According to HSE, interstitial H near the monoclinic ZrO₂(001)/amorphous SiO₂ interface (0.9 Å deep in the amorphous SiO₂ measured from interface #1, number of bonds: 1 to O for charge +1 e, 1 to Si for charge -1 e) (remark: one site in one model; a metastable level; includes a wider rearrangement of the stack; the H stays a proton, with its electrons on the stack's own atoms; this method missed its lab check) has a defect level (0/-1) measured from the valence band edge of monoclinic ZrO₂ of 3.10 eV, a depth of the (0/-1) transition level below the m-ZrO₂ conduction-band edge of 2.10 eV, a 0/-1 trap level above the valence band edge of amorphous SiO₂ of 3.64 eV and a trap depth below the conduction band of amorphous SiO₂, 0/-1 transition of 3.83 eV.